DFT results

According to r2SCAN+rVV10, a surface Zr atom (bonded to 6 O; 1.3 Å below the adsorbate-free surface's top heavy atom) beside intact adsorbed GaMe3 on (-111)-oriented monoclinic ZrO<sub>2</sub> after surface hydroxylation (4.5 × 10¹⁴ OH/cm² in bridging sites) (adsorbed at a surface density of 0.75 × 10¹⁴ per cm²) (remark: a bond of the surface opens) has a d<sub>min</sub>(Zr–O) of 1.99 Å and a largest bond length d(Zr–O) of 2.22 Å.